First-principles data

- reaction MoO2I2* + Zn* → MoO2I* + ZnI* on the Mo(110) surface: rev-vdW-DF2 (remark: this method puts whole depositions too far uphill; a bond is so stretched that an adsorbate may be little more than its pieces) reaction energy with each species adsorbed separately -0.10 eV
- otherwise clean pseudomorphic Si0.5Ge0.5(001)-2×1 on Si (−2.0% in-plane strain), reaction GeH2* → GeH* + H* (decomposition of an adsorbed fragment; the group's H moves to a surface Ge atom that is bonded to its site) bridging neighbouring atoms of two dimers in one row (Si and Si), 2.36 nm² cell: r2SCAN+rVV10 (remark: not checked against measurements; a state with two lone dangling bonds may have a lower, spin-polarized form; one random arrangement of the alloy; other bonds change too) E_rxn -0.22 eV
- reaction Ru(CH2CHCHCH2)(CO)3* + O* → Ru(CH2CHCHCH)(CO)3* + OH* on the Ru(0001) surface: rev-vdW-DF2 (remark: this method puts whole depositions too far uphill) reaction energy with each species adsorbed separately 0.41 eV
- α-cristobalite SiO2(101) with 4.9 Q3 silanols (single Si-OH) per nm², reaction O-SiMe2(NMe2)* + O3 → O-SiMe(NMe2)(CH2-OOOH)* (oxidant's insertion; following O-H* + SiMe2(NMe2)2 → O-SiMe2(NMe2)* + HNMe2; the grafted Si is bonded to one O of the surface), 1.63 nm² cell: RPBE//r2SCAN+rVV10 (remark: not checked against measurements) product energy referenced to the separated reactants -0.84 eV, energy change from the separated reactants to the product, at the best site located -1.17 eV